DFT results

ordered Ge0.5Si0.5C [P-4m2]
functional: mBJ+SOC
directional harmonic mean hole mass ⟨1/mh*⟩⁻¹: 0.442 mₑ

α-Ta2C [P-3m1], -1.2% biaxial strain in the (0001) plane
functional: PBEsol
remark: without LO-TO splitting
highest-frequency Γ mode without LO–TO splitting: 683 1/cm